a-InGaZnO₄ (cooling rate 270 K/ps), random O atom, without defects
functional: r2SCAN with half a core hole
remark: such values missed their lab check; a learned potential made the glass
centroid of the O K-edge X-ray absorption spectrum from 528 to 548 eV, broadened by 1 eV, aligned to the experimental peak of ZnO and averaged over the 3 O sites coordinated by 1 In and 2 Zn: 538.74 eV
centroid of the O K-edge X-ray absorption spectrum from 528 to 548 eV, broadened by 1 eV, aligned to the experimental peak of ZnO and averaged over the 3 O sites coordinated by 1 In and 3 Zn: 538.78 eV

amorphous HfO₂ film surface with an areal OH density of 6.7/nm², reaction [C4H10O3P]* + Ru(tmm)(CO)3 → [C4H10O3P]Ru(tmm)(CO)2* + CO (Ru(tmm)(CO)3 = tricarbonyl(trimethylenemethane)ruthenium) at a full inhibitor layer of butylphosphonic acid (bound by BuPO3H2 + OH* → PC4H10O3* + H2O; 3.3 per nm²), less one molecule per cell,, supercell area 1.19 nm², p_gas = 10 Pa
functional: transition-state theory on rev-vdW-DF2//r2SCAN+rVV10
remark: not checked against measurements; an unconfirmed saddle; one patch of a glass that a learned potential made; with estimated vibrations
E_a(from adsorbed state, 250 °C) in the Arrhenius rate law: 1.93 eV
base-10 logarithm of the unimolecular rate constant from the adsorbed state in s⁻¹ at 250 °C: -5.4
log k_b (base 10, backward reaction, s⁻¹) at 250 °C: 9.6
log10 of the probability of reaction per gas-surface collision at 250 °C: -15.7

Σ19 (331)[1-10] symmetric tilt grain boundary in diamond-cubic Si
functional: GGA-PBEsol
remark: not checked against measurements
GBE (grain boundary energy): 0.289 J m⁻²

(0001) surface of rhenium carrying 3.8 Cl per nm² on the terrace, etch step *ReCl4 + *Cl → ReCl5(g) (the Re is an adatom, and takes Cl from the terrace), 1.05 nm² surface cell
functional: r2SCAN+rVV10
remark: not checked against measurements; a higher saddle may lie on the way; the open-shell product is less sure
effective activation energy E_a,eff (largest uphill climb from any state to a later one, desorption included): 6.02 eV

the reaction SiH2N(C(CH3)(NCH(CH3)2))(CH(CH3)2)* → SiHN(C(CH3)(NCH(CH3)2))(CH(CH3)2)* + H* on Ni/Si-terminated NiSi(010) (axes b < a < c)
functional: optB88-vdW//rev-vdW-DF2
remark: not checked against measurements
reaction energy with each species adsorbed separately: -0.07 eV

dissociative ionization of gas-phase CHBr by electron impact to give CBr⁺ + H + 2e⁻
functional: B2GP-PLYP-D3(BJ)//ωB97X-D3(BJ)
remark: this method's mean absolute error is over its lab check's limit; a ground state's spin is unsure
thermodynamic threshold (T = 0 K): 12.04 eV

nitrogen substituting for oxygen in amorphous indium gallium zinc oxide (In:Ga:Zn = 10:1:1), O site, d(In–O) = 2.09, 2.15, 2.18 Å in the defect-free cell, E_F = E_CBM, chemical potentials from ½N₂ and ½O₂
functional: HISS
remark: a learned potential made the glass; not checked against measurements, and a related check on crystals missed; one site in one model
formation energy of the defect in the +1 charge state: 5.76 eV
formation energy of the defect in the -1 charge state: 4.14 eV

antiferroelectric lead zirconate, gold replacing zirconium
functional: r²SCAN
Bader charge on Au for defect charge state q = +1: 1.72 e
Bader charge on Au for defect charge state q = -1: 1.21 e
Bader charge on Au for defect charge state q = -3: 0.43 e

neutral H atom interacting with a neutral Zr atom in vacuum, in the lowest electronic state located
functional: scalar-relativistic r2SCAN
energy of the HOMO with the atoms 1.2 Å apart: -3.22 eV
energy of the HOMO with the atoms 1.3 Å apart: -3.23 eV
energy of the HOMO with the atoms 1.4 Å apart: -3.27 eV
energy of the HOMO with the atoms 1.5 Å apart: -3.33 eV

a-InGaZnO (In:Ga:Zn = 2:2:1), In atom (bonded to 5 O at 2.04 to 2.53 Å), defect-free, melt-quenched sample 6
functional: r²SCAN
remark: such values missed their lab check, which had only other elements; a learned potential made the glass
¹¹⁵In nuclear quadrupole coupling constant (C_Q): -221 MHz
quadrupole asymmetry parameter η: 0.31

H at the (10-12)[1-210] symmetric tilt grain boundary in hcp Ru, interstitial, 5.84 solute atoms per nm²
functional: PBEsol + Landauer transport
remark: the same calculation in r2SCAN missed its lab check on pure metals' clean boundaries
RA_doped − RA_clean: 0.001 fΩ m²
ASR (area-specific resistance): 0.544 fΩ m²
mean electron reflectance: 48.5 %
area-normalised Landauer conductance, G/A: 0.8920 ×10¹⁵ S/m²

an isolated pair of neutral W and Os atoms, lowest electronic state found, positive if the Os end is positive
functional: scalar-relativistic r2SCAN
μ(R = 1.6 Å): -0.72 D
μ(R = 1.8 Å): -1.04 D
μ(R = 2 Å): -1.74 D

PdBi in P6₃/mmc, hexagonal, (101̄1) single crystal, in-plane transport perpendicular to [1̄21̄0], fully diffuse surface scattering (p = 0)
functional: r2SCAN + a Boltzmann size-effect model
remark: not checked against measurements; its bulk resistivity comes from a calculation that missed its lab check
electrical resistivity at T = 295 K for a square cross-section interconnect line with 5 nm width: 36.7 micro-ohm cm
electrical resistivity at T = 295 K for a square cross-section interconnect line with 10 nm width: 23.9 micro-ohm cm
electrical resistivity at T = 295 K for a square cross-section interconnect line with 20 nm width: 17.6 micro-ohm cm

hydroxylated α-Al₂O₃ substrate, (0001) face, bridging OH site density 15.3 nm⁻², reaction O-H* + MoCl5 → O-MoCl4* + HCl (first ligand exchange), 1.37 nm² surface cell
functional: transition-state theory on HSE06-D3(BJ)//r2SCAN+rVV10
remark: r2SCAN+rVV10 missed its lab check on barriers
base-10 logarithm of the rate constant (s⁻¹) at 100 °C, with an intermediate as the initial state: 7.3
base-10 logarithm of the rate constant (s⁻¹) at 200 °C, with an intermediate as the initial state: 8.7
base-10 logarithm of the rate constant (s⁻¹) at 300 °C, with an intermediate as the initial state: 9.6
base-10 logarithm of the rate constant (s⁻¹) at 400 °C, with an intermediate as the initial state: 10.2

clean GaN(101̄0) slab, surface Ga atom (bonded to 3 N, and to O of the adsorbate; 0.1 Å below the adsorbate-free surface's top heavy atom) beside reacted acetic acid (split into C2H3O2 (on Ga) and H (on N)), adsorbed at a surface density of 1.01 × 10¹⁴ per cm²
functional: PBEsol ΔSCF on r2SCAN+rVV10 geometries
remark: its lab check passed, but had no case like this; its calibration, in a metal, may not carry over; other products may be lower
Ga 2p3/2 core-level binding energy (CLBE, from the surface's pre-adsorption vacuum level, aligned to one measured peak): 1122.29 eV

neutral Fe atom interacting with a neutral Te atom in vacuum, lowest-lying state found, measured from the free-atom dissociation limit
functional: scalar-relativistic PBE0
remark: not checked against measurements
energy relative to the separated atoms at R = 2.2 Å: -2.264 eV